Calculated properties

Compound & Space group & Case & Theory & Remark & Result \\
\hline
Rh-Zn-In compound Rh₂ZnIn₅ & P4₂/m & (001) slab, 10.7 Å slab & HSE06 hybrid DFT & - & mean density of states in a window of roughly ±0.2 eV centred on EF 0.353 states/eV per atom \\
Fe-Pt compound FePt₅ & P-62m & (10-10) slab, 4.1 Å slab & DFT-LDA & - & mean density of states in a window of roughly ±0.2 eV centred on EF 1.643 states/eV per atom; largest single-site spin moment (m_max) 3.094 μB \\
CaRuGa2 & Pnma & (010) surface, 10.2 Å film & DFT (PBEsol) & - & mean density of states in a window of roughly ±0.2 eV centred on EF 0.524 states/eV per atom \\
HfZrS₂Te₂ & C2/m & 2D sheet, 3 monolayers & r2SCAN+D3(BJ) & - & mean density of states in a window of roughly ±0.2 eV centred on EF 0.110 states/eV per atom \\
HfBiTe & R-3m & sheet, 2 layers & rev-vdW-DF2 & - & mean density of states in a window of roughly ±0.2 eV centred on EF 0.456 states/eV per atom \\
Cu4Al & - & (110) film, about 12 Å thick ({210} on the underlying cubic axes), with Ir for the outermost Cu & optPBE-vdW & - & mean density of states in a window of roughly ±0.2 eV centred on EF 0.467 states/eV per atom \\
Ti3Zn2O & P4132 & (001) surface, 5.1 Å film & WC & - & mean density of states in a window of roughly ±0.2 eV centred on EF 1.066 states/eV per atom \\
Pd-Au-In compound PdAuIn₂ & P-3m1 & (10-10) slab, 3.6 Å slab & HSE06 hybrid DFT & doubtful & mean density of states in a window of roughly ±0.2 eV centred on EF 0.403 states/eV per atom \\
Ti-Ta-Zn compound Ti₂Ta₂Zn & Fmmm & - & HSE06 hybrid DFT & - & mean density of states in a window of roughly ±0.2 eV centred on EF 0.763 states/eV per atom \\
La-Co-Pd compound La₆Co₂Pd & P-31m & (11-20) slab, 3.5 Å slab & HSE12s & doubtful & mean density of states in a window of roughly ±0.2 eV centred on EF 1.057 states/eV per atom \\
Zr-Sn compound Zr₃Sn & Cmcm & (001) slab, 7.7 Å slab & r2SCAN meta-GGA & - & mean density of states in a window of roughly ±0.2 eV centred on EF 1.282 states/eV per atom \\
Y4InSnC2 & P-6m2 & - & HSE06 hybrid DFT & - & mean density of states in a window of roughly ±0.2 eV centred on EF 0.242 states/eV per atom \\